Si-N bond-breaking reaction in wet etching of silicon nitride (modeled as a Si(NH2)2F-NHSiH3 cluster) by aqueous HF2⁻ with NH4⁺, 3 further explicit waters, etchant at 1 mol/L, its parts already together, associative path by B3LYP-D4/C-PCM (remark: this method missed its lab check; probably overstates the barrier, as another protonated group would leave first; another path, with a much lower barrier, may be taken instead; ωB97M-V's Si-N barriers are far below those from measured etch rates) → Gibbs energy rise at 25 °C (between the two points that set ωB97M-V's barrier) 53.4 kJ/mol
Si–C bond cleavage by aqueous HF2⁻ in the low-k organosilicate cluster model Si(OH)3-CH3, 3 further explicit waters, etchant at 1 mol/L, associative path by B3LYP-D4/C-PCM (remark: this method missed its lab check; B3LYP-D4 and ωB97M-V disagree, so the saddle may be misplaced) → Gibbs energy rise at 25 °C (between the two points that set ωB97M-V's barrier) 179.7 kJ/mol
the aqueous cleavage of the Si-As bond of Si(OH)3-AsH2 (a cluster model of arsenic-doped silicon) by HF, 3 further explicit waters, etchant at 1 mol/L, associative path by B3LYP-D4/C-PCM (remark: this method missed its lab check) → Gibbs energy rise at 25 °C (between the two points that set ωB97M-V's barrier) 59.9 kJ/mol
the aqueous cleavage of the Si-O bond of Si(OH)-O at a corner of the prism Si6O9, on the edge between its two triangles, whose other corners bear H (a cluster model of SiO2) by HF, 3 further explicit waters, etchant at 1 mol/L, associative path by B3LYP-D4/C-PCM (remark: this method missed its lab check) → Gibbs energy rise at 25 °C (between the two points that set ωB97M-V's barrier) 64.1 kJ/mol